First-principles data

Compound  Space group  Theory  Result
Sc3Co2Si2  Pbcm  r2SCAN meta-GGA  average Bader charge of Sc 1.51 e; average Bader charge of Co -1.22 e; average Bader charge of Si -1.04 e
BaCu2Si2  Cmcm  r2SCAN meta-GGA  average Bader charge of Ba 1.27 e; average Bader charge of Cu -0.31 e; average Bader charge of Si -0.33 e
K₂AgCoF₆  No. 2  r²SCAN+U  average Bader charge of K 0.90 e; average Bader charge of Ag 0.85 e; average Bader charge of Co 1.93 e; average Bader charge of F -0.77 e
V₅Ru₄Rh  No. 123  r2SCAN meta-GGA  average Bader charge of V 1.12 e; average Bader charge of Ru -1.12 e; average Bader charge of Rh -1.14 e
AgGaSn  No. 8  r2SCAN meta-GGA  average Bader charge of Ag -0.21 e; average Bader charge of Ga 0.03 e; average Bader charge of Sn 0.18 e
Rb₂CaYbBi₂  No. 115  r²SCAN+rVV10  average Bader charge of Rb 0.72 e; average Bader charge of Ca 1.34 e; average Bader charge of Yb 1.22 e; average Bader charge of Bi -2.01 e
LuAu₄  No. 87  r2SCAN meta-GGA  average Bader charge of Lu 1.81 e; average Bader charge of Au -0.45 e
BaAsF5  P-1  r2SCAN meta-GGA  average Bader charge of Ba 1.75 e; average Bader charge of As 2.07 e; average Bader charge of F -0.77 e